(100) Hg1 S1 Te4 Zn4 surface (#44), 6.4 Å film
functional: DFT (r2SCAN)
electron affinity: 3.66 eV

Mo1 S3 Se1 W1, neutral vacant Se site in a sheet, 36-atom cell
functional: HSE12
remark: doubtful
electron affinity: 4.41 eV